Simulation summary

[DFT-PBEsol] wurtzite zinc monoselenide (space group P6₃mc), substitutional Ge on the Zn site, 1-in-18 replacement: energy of substitution = 1.9 eV
[MACE-MPA-0 (machine-learned potential)] SrMg₂Pt (space group R3m), substitutional Ir on the Pt site, 1-in-8 replacement: energy of substitution = 1.2 eV
[r2SCAN+D3(BJ)-ATM] Ag2InBSe4 (space group I-4), Ti substituting for In, 1 in 4 (remark: doubtful: it includes the strain energy of another functional's geometry): energy of substitution = -1.0 eV
[DFT-HSE06] TiAl3-type Pd₃In, substitutional Au on the Pd site (site 1 of 2), 1-in-24 replacement: energy of substitution = 0.2 eV